DFT results

| Compound | Case | Functional | Remark | Result |
|---|---|---|---|---|
| O_i defect in amorphous In-Ga oxide, cation ratio In:Ga = 1:2 | at a site where it rests at charge 0 as a peroxide ion, with O bonded to Ga at 1.95 Å, In at 2.36 Å, and O bonded to Ga at 1.91 Å, In at 2.17 Å | DD-PBE0 | a learned potential made the glass; not checked against measurements, and a related check on crystals missed; a single hole may be bound too weakly; one site in one model; includes a lasting rearrangement of the glass | E_CBM - E(0/-) 1.63 eV; E_CBM - E(-/2-) 1.95 eV; E(0/-) - E_VBM 2.21 eV; E(-/2-) - E_VBM 1.89 eV |
| interstitial O2 in a-InGaZnO with In:Ga:Zn = 5:1:3 | at a site beside a void where it rests at charge -1 as a superoxide ion, with O bonded to In at 2.46 Å, and O bonded to Zn at 2.09 Å, Zn at 2.16 Å | r2SCAN | a learned potential made the glass; not checked against measurements, and a related check on crystals missed; one site in one model | E_CBM - E(-/2-) 0.08 eV |
| H_i in amorphous InGaZnO4 generated with a cooling rate of 3 K/ps | 168-atom sample no. 3 | r2SCAN | a learned potential made the glass; not checked against measurements; the RPA puts such levels lower in energy; the trap may ionise in a larger cell | EC − ε(+1/-1) with each charge state at its lowest-energy site -0.80 eV |
| H_i defect in amorphous In-Ga oxide, cation ratio In:Ga = 3:1 | mean over samples | HSE06 (relaxed in HSE06) | a learned potential made the glass; not checked against measurements; the RPA puts such levels lower in energy; some of its traps are shallow in r2SCAN, and may ionise in a larger cell | EC − ε(+1/-1) with each charge state at its lowest-energy site -0.78 eV |